r2SCAN predicts that P at the Ru/TiN coincidence phase boundary, (0001) plane of Ru against the Ti-terminated (111) plane of TiN (solute occupying the most open Ru site, one per 1.01 nm², surface cells matched 16:13, rotated by 13.9°, TiN strained 0.3% and 0.3%) (remark: not checked against measurements; an idealized interface, with no sites tried inside the TiN) has an energy of the segregated solute minus that of the solute on a substitutional site in bulk Ru of -0.92 eV. HSE06-D3(BJ)//r2SCAN+rVV10 predicts that the etch step (*C)3SiH + HCl(g) → (*C)2SiHCl + *CH (HCl breaking the Si-C back bond) on H-terminated 4H-SiC(0001) (one H per surface Si atom) (supercell cross-section 0.98 nm²) (remark: not checked against measurements; on the hexagonally stacked one of this polytype's two terraces) has an E_ads = E(surface + reactant) − E(surface) − E(reactant) of -0.16 eV and a reaction energy ΔE_r (product relative to isolated reactants) of 1.00 eV. LDA predicts that Hf₀.₅Zr₀.₅O₂ in the tetragonal P42/nmc structure with Sr replacing 3.12% of the cations, charge-balanced by vacancies on 1.56% of the O sites (+2% biaxial strain relative to the polar phase's (111) plane, lowest-energy orientation for this phase, one Zr₁₆Hf₁₅SrO₆₃ SQS cell) (remark: not checked against measurements; the tetragonal cell is distorted, and is tetragonal only on average) has a mean high-frequency relative permittivity of 5.30. r2SCAN+rVV10 gives the reaction RuO4 → RuO3* + O* at a full inhibitor layer of trimethylamine (bound by NMe3 → C3H8N* + ½ H2; 3.2 per nm²), less one molecule per cell, on Ru (0001), bare (simulation cell cross-section 1.57 nm²) (remark: not checked against measurements; an unconfirmed saddle) an apparent barrier (transition state vs. separated reactants) of -5.36 eV and a ΔE_TS = E_TS(with inhibitor) − E_TS(without inhibitor), best site on each surface of -0.10 eV. PBEsol on r2SCAN+rVV10 geometries predicts that rutile TiO2 with 1 La for Ti and 1 Cl for O in 8 formula units (lowest arrangement found, stress-free, space group Imm2, the ideal rutile cell's axes a ≤ b) (remark: not checked against measurements) has an a-axis Born effective charge averaged over the Ti atoms of 5.30 e, an average Born effective charge of Ti along the b axis of 5.30 e, a mean titanium Born dynamical charge along c of 6.09 e, an a-axis Born effective charge averaged over the La atoms of 4.43 e, an average Born effective charge of La along the b axis of 4.43 e and a mean lanthanum Born dynamical charge along c of 5.73 e. HISS predicts that self-trapped holes (a peroxide at charge +2) in amorphous In-Zn oxide (In:Zn = 5:1) (on atoms within a few Å of an O site at the top of the valence band, originally bonded to Zn at 1.87 Å, Zn at 1.88 Å, In at 2.07 Å, Fermi level at the conduction band minimum, against the perfect film) (remark: a learned potential made the glass; not checked against measurements, and a related check on crystals missed; one site in one model) has a defect formation energy E^f[X^q] for q = +2 of 3.06 eV. ωB97M-V//r2SCAN+rVV10 predicts that HfCl4 adsorbed on a full inhibitor layer of trichloro(propyl)silane (bound by Si(nPr)Cl3 + H* → SiC3H7Cl2* + HCl; 2.6 per nm²), less one molecule per cell, on amorphous Si3N4 with 4.3 NH2 and 4.3 NH per nm² (1.16 nm² cell) (remark: not checked against measurements; one patch of a glass that a learned potential made; the slab has a lower form) has a molecular E_ads, negative for exothermic adsorption of -0.62 eV. rev-vdW-DF2 predicts that CHCHCH on the Ni/Si-terminated (111) surface of NiSi (remark: this method missed its lab check) has an E_f (vs. CH₄(g), H₂(g)) of 2.45 eV. r2SCAN predicts that a free-standing 0.98 nm thick (100) film of PtAl (P213) (8 atomic layers, both faces Al/Pt-terminated and cut 0.92 Å above the next Al/Pt layer) has a separation of atomic planes 1 and 2 from the top after relaxation of 0.723 Å, a separation of atomic planes 2 and 3 from the top after relaxation of 1.633 Å and a separation of atomic planes 3 and 4 from the top after relaxation of 0.838 Å. DD-PBE0 + transition-state theory with r2SCAN prefactors gives an O vacancy in amorphous In-Zn oxide (In:Zn = 1:3) (mean over sites) (remark: a learned potential made the glass; not checked against measurements; only 14 of 28 sites gave a value; in r2SCAN it would probably ionise first at most sites; a larger cell would probably lower r2SCAN's barrier at most sites) a lg(k/s⁻¹) of lowest-barrier vacancy hopping at 100 °C in charge state 0 of -6.5, a lg(k/s⁻¹) of lowest-barrier vacancy hopping at 250 °C in charge state 0 of -0.7 and a lg(k/s⁻¹) of lowest-barrier vacancy hopping at 400 °C in charge state 0 of 2.4. HSE06 gives ScRu₆P₄ (P6̄m2) (after r2SCAN structural relaxation) a ballistic-limit conductance per cross-sectional area, current crossing the (0001) plane of 0.603 ×10¹⁵ S/m², a ballistic-limit conductance per cross-sectional area, current crossing the (101̄0) plane of 0.215 ×10¹⁵ S/m², a ballistic-limit conductance per cross-sectional area, current crossing the (112̄0) plane of 0.217 ×10¹⁵ S/m² and a ballistic-limit conductance per cross-sectional area, current crossing the (101̄1) plane of 0.521 ×10¹⁵ S/m². HSE06 predicts that a Ga atom (bonded to 3 O at 1.80 to 1.82 Å and 1 F at 1.88 Å; bonded to the added F; 3.3 Å into the amorphous InGaZnO4 from the interface) at an O vacancy with added F (charge +1; 2.6 Å into the amorphous InGaZnO4 from the interface) in a stack of amorphous HfO₂/amorphous InGaZnO₄ heterostructure (remark: one small model of the interface; includes a wider rearrangement of the stack) has a ground-state intrinsic atomic orbital (IAO) charge on the gallium atom of 1.16 e.